Computed values

When solute Zn atoms in HfB2 (P6/mmm, hexagonal) (Δμ_i ≤ 0 and vacancy E_f ≥ 0 as the only bounds on the rich limits, no limits from other compounds) is calculated with PBEsol on r²SCAN geometries (remark: the same calculation in r2SCAN missed its lab check; may not be converged with the cell's size; this route is in doubt), the Q (V_Hf mechanism, equilibrium, Hf-rich, from the most stable site) is 13.55 eV and the equilibrium activation energy Q for diffusion via Hf vacancies in the B-rich limit, measured from its lowest-energy site is 7.09 eV.